Cd incorporated on the Ti sublattice in cubic perovskite SrTiO3 was studied in r²SCAN (remark: this charge state isn't settled), where its Bader charge on Cd for defect charge state q = +1 equals 1.41 e.